Task: estimate the hybrid DFT (HSE06) result for the (112) surface of PbZr3O8 (I-42m) (ending in 2 O over 2 O and PbZr3, from the bulk band edges).
Answer: electron affinity χ 4.3 eV

Q: What does hybrid DFT (HSE06) give for the (103) surface of Cu2CdSiS4 (I-42m) (ending in S over Si, from the bulk band edges)?
A: The electron affinity χ is 3.8 eV.

Q: What does hybrid DFT (HSE06) give for CaAgSb(11$\bar{2}$0) (P6$_3$mc) (CaAgSb-terminated, with CaAgSb beneath, from the bulk band edges)?
A: The electron affinity χ is 3.1 eV.

Q: What does DFT (r2SCAN) give for a (10$\bar{1}$1)-oriented surface of calcite (CaCO$_3$) (terminated by half a plane of CaO$_2$, with CO beneath, from the bulk band edges)?
A: The electron affinity χ is 0.5 eV.

Task: estimate the DFT (r2SCAN) result for the (110) surface of ZnB2O4 (C2/c) (ending in O over B, from the bulk band edges).
Answer: electron affinity χ 2.6 eV

Task: estimate the r²SCAN+rVV10 result for the (10-4) surface of Sb4(P2Se6)3 (P21/c) (ending in Se over Se and Se, from the bulk band edges).
Answer: electron affinity χ 4.3 eV

Task: estimate the DFT (r2SCAN) result for the (10-2) surface of Rb2LiLa(BO3)2 (P21/c) (ending in Li over O, from the bulk band edges).
Answer: electron affinity χ 0.1 eV

Q: What does r²SCAN+U give for Mn$_3$WO$_6$(02$\bar{2}$1) (R$\bar{3}$) (O-terminated, with W beneath, from the bulk band edges)?
A: The electron affinity χ is 3.4 eV.

Q: What does DFT (r2SCAN) give for Sc$_2$Ti$_2$O$_7$(1 1 0) (C2/m) (O-terminated, with O and Sc beneath, from the bulk band edges)?
A: The electron affinity χ is 3.8 eV.

Q: What does r²SCAN+rVV10 give for Ag$_2$MgSnSe$_4$(1 1 2) (I$\bar{4}$) (terminated by Se (out of 4 Se), with Ag$_2$MgSn beneath, from the bulk band edges)?
A: The electron affinity χ is 5.9 eV.

Q: What does r²SCAN+rVV10 give for Ba$_2$TiS$_4$(0 1 0) (P2$_1$/m) (S-terminated, with Ba$_2$TiS$_2$ beneath, from the bulk band edges)?
A: The electron affinity χ is 3.5 eV.

Task: estimate the DFT (r2SCAN) result for alpha-MgSO$_4$(1 1 1) (terminated by half a plane of Mg, with O, 2 O, S and MgO beneath, from the bulk band edges).
Answer: electron affinity χ 1.8 eV

Q: What does hybrid DFT (HSE06) give for Mg$_3$Nb$_6$O$_{11}$(01$\bar{1}$1) (P$\bar{3}$m1) (Nb$_4$O$_5$-terminated, with Mg beneath, from the bulk band edges)?
A: The electron affinity χ is 3.0 eV.

Task: estimate the r²SCAN+rVV10 result for Ba$_3$Se$_4$I$_2$(1 1 $\bar{1}$) (C2/c) (I-terminated, with Ba beneath, from the bulk band edges).
Answer: electron affinity χ 3.0 eV

Task: estimate the hybrid DFT (HSE06) result for the (111) surface plane of thallium hexachloroplatinate (Fm-3m, cubic) (terminated by TlCl3 over Pt, from the bulk band edges).
Answer: electron affinity χ 5.0 eV

Task: estimate the hybrid DFT (HSE06) result for 2H delafossite CuCrO$_2$(10$\bar{1}$0) (CuO$_2$-terminated, with 2 Cr beneath, from the bulk band edges).
Answer: electron affinity χ 2.5 eV

Task: estimate the hybrid DFT (HSE06) result for the (110) surface of Ca2Ni3O8 (C2/m) (ending in O over O and Ca, from the bulk band edges).
Answer: electron affinity χ 4.2 eV

Q: What does r²SCAN+rVV10 give for the (10-11) surface of NaNdSe2 (R-3m) (ending in half a plane of Na over Se, from the bulk band edges) (remark: 4f levels left out)?
A: The electron affinity χ is 3.2 eV.

Task: estimate the r²SCAN+rVV10 result for triclinic NbS$_3$(1 0 0) (S-terminated, with S and Nb beneath, from the bulk band edges).
Answer: electron affinity χ 4.3 eV

Task: estimate the hybrid DFT (HSE06) result for the (021) surface of LuBiO4 (C2/c) (ending in half a plane of O over half a plane of O and O, from the bulk band edges).
Answer: electron affinity χ 5.5 eV

Q: What does DFT (r2SCAN) give for Y$_2$AgCuO$_4$(10$\bar{1}$0) (P$\bar{6}$m2) (CuO$_2$-terminated, with 2 Y beneath, from the bulk band edges)?
A: The electron affinity χ is 2.6 eV.

Task: estimate the r²SCAN+U result for the (010) surface of α-MnMoO4-type CrVO4 (C2/m) (ending in 2 O (out of 6 O) over Cr, half a plane of V, 4 O (out of 6 O) and Cr2V2O4, from the bulk band edges).
Answer: electron affinity χ 4.4 eV

Task: estimate the hybrid DFT (HSE06) result for the (10-2) surface of BiAsTe3 (P21/m) (ending in Te over BiTe, As and Te, from the bulk band edges).
Answer: electron affinity χ 4.5 eV

Task: estimate the DFT (r2SCAN) result for NaInS$_2$(01$\bar{1}$2) (R$\bar{3}$m) (S-terminated, with NaIn beneath, from the bulk band edges).
Answer: electron affinity χ 4.6 eV